DFT results

formula & system & theory & remark & relaxation energy in charge state -1, from the equilibrium geometry of charge state -2 [eV] & relaxation energy in charge state -2, from the equilibrium geometry of charge state -1 [eV] \\
\hline
Si (silicon) & O–Zn defect pair (O_i–Zn_Si), spin-polarized, total moment 1 μB at charge state -1 and 0 μB at charge state -2 & HISS & the pair isn't bound at some charges; such values missed their lab check & 0.37 & 0.35 \\